Computed values

With r2SCAN+rVV10, we obtain for the reaction N-H* + MoO2Cl2 → N-MoO2Cl* + HCl at a full inhibitor layer of pinacolborane (bound by HBpin + H* → BC6H12O2* + H2; 1.7 per nm²), less one molecule per cell, on amorphous Si₃N₄ with surface densities of 4.3 NH₂ and 4.3 NH per nm² (surface cell area 1.16 nm²) (remark: not checked against measurements; its edge-sharing tetrahedra may be unusually reactive; one patch of a glass that a learned potential made; the slab has a lower form) an apparent barrier (transition state vs. separated reactants) of -0.16 eV, an energy barrier with respect to the adsorbed state of 1.31 eV, a reaction energy before product desorption, relative to the separated reactants of -0.51 eV and a ΔE_rxn (separated reactants → separated products) of -0.04 eV.
With r2SCAN on PBEsol geometries, we obtain for atomic site-swapping disorder in cobalt monosilicide (CoSi) (P2₁3) (long-range order parameter 0.50, where 1 is ordered and 0 random, begun with parallel moments) (remark: the lattice partly rebuilt itself on relaxing; a cell changed shape, which a film might not allow; not fully relaxed; this functional tends to overestimate metals' moments) a DOS at EF of 0.40 states/(eV atom) and a total energy per atom referenced to the perfect lattice of 0.310 eV per atom.
With PBE0-D3(BJ), we obtain for the gas-phase reaction AsH2(tBu) → AsH(tBu) + H a bond dissociation enthalpy at 298 K of 298.9 kJ mol⁻¹ and a molar reaction entropy Δ_rS_m at 298 K and 1 bar of 119 J/(mol K).
With BEEF-vdW on rev-vdW-DF2 geometries, we obtain for an ordered monolayer of the phosphonic acid C8H19O3P (R-PO(OH)2 → RPO3H* + ½ H2, R = octyl) on bare Au(111) surface (3.92 × 10¹⁴ molecules/cm², 2 per cell) (remark: not checked against measurements; without the herringbone reconstruction) a SAM formation energy per molecule vs the unfunctionalized surface and gas-phase precursor (negative if exothermic) of -0.46 eV and a Φ_bare of 5.39 eV.
Calculations on the reaction HfCl4 → HfCl3* + Cl* at a full inhibitor layer of 3-hexyne (bound by hexyne → C6H9* + ½ H2; 3.4 per nm²), less one molecule per cell, on clean W(110) surface (surface cell area 1.48 nm²) with rev-vdW-DF2//r2SCAN+rVV10 (remark: not checked against measurements; from a constrained structure, not a true saddle; the top may be a constrained point on the way into the layer) yield an apparent barrier (transition state vs. separated reactants) of -0.31 eV and an inhibitor-induced shift in transition-state energy (inhibited minus uninhibited surface, each at its best site) of 2.31 eV.
Calculations on an O vacancy (charge +1; the missing O was bonded to 1 In, 1 Ga and 1 Zn; nearest metals In at 1.9 Å, Zn at 2.1 Å, Ga at 2.3 Å, In at 3.0 Å and In at 3.4 Å) in glassy InGaZnO₄ with HSE06 on r2SCAN geometries (remark: not checked against measurements; a learned potential made the glass; it may ionize in a larger cell; this form is never the stable one in HSE06) yield an overall ESR hyperfine broadening from In, Ga and H nuclei (standard deviation σ) of 393.1 mT, an rms EPR linewidth ΔB_rms (whole pattern, In, Ga and H hyperfine structure, top-contributing nucleus left out) of 21.4 mT and a spin participation ratio (as a fraction of a cell of about 170 atoms) of 0.048.
With ωB97M-V/SMD//B3LYP-D4, we obtain for the first transition state in the aqueous cleavage of the Si-Si bond of SiH2(OH)-SiH2CH3 (a cluster model of carbon-doped silicon) by HF (3 further explicit waters, etchant at 1 mol/L, associative path; at this point: Si-F forms and 2 H transfers) a Wiberg bond index of the Si–Si bond to the leaving group of 0.94, a partial charge on the central Si from IAO population analysis of 0.86 e, an IAO charge on the leaving Si of 0.55 e and a Wiberg bond order of the Si–F bond being formed of 0.29.
Calculations on the vapor-phase elimination of atomic F from C₅F₁₂ to give CF₃CF₂CFCF₂CF₃ (parent molecule: perfluoropentane) with ωB97M-V//ωB97X-D3(BJ) (remark: not checked against measurements) yield a BDE(0 K) of 4.84 eV.
With DFT-HSE06, we obtain for polar orthorhombic (Pca2_1) Hf₀.₅Zr₀.₅O₂, Y on 6.25% of cation sites, Ge on 3.12% of cation sites, compensating O vacancies on 1.56% of O sites (stress-free, one Zr₁₅Hf₁₄Y₂GeO₆₃ SQS, monodomain, 1 = long axis, 3 = polarization direction with fluorite as the nonpolar reference) (remark: not checked against measurements) a d31 of -3.4 pm/V, a d32 of -1.9 pm/V, a d15 of -1.4 pm/V and a d24 of 8.4 pm/V.
Calculations on the removal of NH₂ from gaseous TiF(NH₂) to leave TiF with PBE0-D3(BJ)//ωB97X-D3(BJ) (remark: not checked against measurements) yield a BDE(0 K) of 3.91 eV.
Calculations on dissociative ionization of gaseous GeCl₂I₂ into GeClI₂ + Cl⁺ + 2 e⁻ by electron impact with B2GP-PLYP-D3(BJ)//ωB97X-D3(BJ) (remark: not checked against measurements) yield a thermodynamic energy threshold E_thr at 0 K of 16.44 eV.
Calculations on the reaction Hf(NMe2)4 → C8H23HfN4* + H* (by C-H scission; Hf(NMe2)4 = tetrakis(dimethylamido)hafnium) at a full inhibitor layer of acetic acid (bound by AcOH → C2H3O2* + H*; 3.2 per nm²), less one molecule per cell, on clean C54-TiSi₂(001) (surface cell area 1.57 nm²) with r2SCAN+rVV10 (remark: not checked against measurements; the slab has a lower form) yield an apparent barrier (transition state vs. separated reactants) of -0.62 eV, an energy barrier with respect to the adsorbed state of 1.07 eV, an inhibitor-induced shift in transition-state energy (inhibited minus uninhibited surface, each at its best site) of 1.84 eV and a reaction energy before product desorption, relative to the separated reactants of -0.79 eV.
Calculations on Si–C bond cleavage by aqueous OH⁻ in the low-k organosilicate cluster model Si(OH)₃-CH₃ (microsolvated by 3 extra waters, 1 mol/L etchant, associative route) with r2SCAN-D4/SMD//B3LYP-D4 (remark: this method missed its lab check) yield an activation free energy at 25 °C (largest rise from the reactants or any earlier minimum) of 128.5 kJ mol⁻¹ and a log10 of the Eyring rate constant per bond (s⁻¹) at 25 °C and 1 M etchant of -9.7.
With r2SCAN+rVV10, we obtain for tetragonal Hf₀.₅Zr₀.₅O₂ in P42/nmc with non-compensating O vacancies at 1.56% of the O sites (film constrained in plane to the (001) net of the polar phase, biaxially strained by 0%, own lowest-energy orientation, alloy modeled by one Hf₁₆Zr₁₆O₆₃ SQS) a mean net Bader charge of Hf of 2.74 e, a mean net Bader charge of Zr of 2.62 e and a mean net Bader charge of O of -1.36 e.
With r2SCAN-D4/SMD//B3LYP-D4, we obtain for the aqueous cleavage of the Si-O bond of SiF2-O in the ring SiF2O(SiH2O)4 (a cluster model of SiO2) by water (model with 3 extra explicit waters, reacting associatively in pure water) (remark: this method missed its lab check) a G(reactant complex) − G(separated reactants) at 25 °C of 16.6 kJ mol⁻¹, a free energy of the Si–O bond-forming transition state TS1 relative to the isolated reactants at 25 °C of 33.9 kJ mol⁻¹, a Gibbs free energy of the first intermediate (adduct) relative to the separated reactants at 25 °C of 15.6 kJ mol⁻¹, a Gibbs energy ΔG of the 2nd intermediate (addition complex) relative to the infinitely separated reactants at 25 °C of 24.7 kJ mol⁻¹, a Gibbs energy of the third reaction intermediate (adduct) minus the summed Gibbs energies of the individual reactants at 25 °C of 35.3 kJ mol⁻¹ and a product-complex free energy at 25 °C, referenced to the free reactants of 19.1 kJ mol⁻¹.
Calculations on gaseous Ta(NEt)F3 (name: (ethylimido)trifluorotantalum) with ωB97M-V//ωB97X-D3(BJ) yield a N 2p contribution to the orbital from which the electron is removed in vertical ionisation of 55 %, a Ta 5d contribution to the orbital from which the electron is removed in vertical ionisation of 18 %, a H 1s contribution to the orbital from which the electron is removed in vertical ionisation of 12 %, a F 2p contribution to the orbital from which the electron is removed in vertical ionisation of 7 %, a C 2p contribution to the orbital from which the electron is removed in vertical ionisation of 6 % and a r_rms of the orbital vacated on vertical ionisation of 1.6 Å.